First-principles data

otherwise Cl-passivated Si(001)-2×1 surface, reaction H2S(g) → SH* + H* (dissociative adsorption) at the two atoms of one dimer (bare Si and bare Si), slab model with a 2.36 nm² lateral cell by transition-state theory on HSE06-D3(BJ)//r2SCAN+rVV10 with a ωB97M-V cluster correction (remark: r2SCAN+rVV10 missed its lab check on barriers) => log10 k$_{ads}$→TS (k in s⁻¹) at 400 °C 9.9, log10 k$_{ads}$→TS (k in s⁻¹) at 600 °C 10.5, log10 k$_{ads}$→TS (k in s⁻¹) at 800 °C 10.9, log10 k$_{ads}$→TS (k in s⁻¹) at 1000 °C 11.2